| formula | symmetry | case | method | density of electronic states g(E) within roughly 0.2 eV on either side of the Fermi level [states/eV per atom] |
|---|---|---|---|---|
| trigonal Al3 Co1 Cu1 | P3m1 | (11-20) surface plane, slab thickness = 6.1 Å | PBEsol | 0.545 |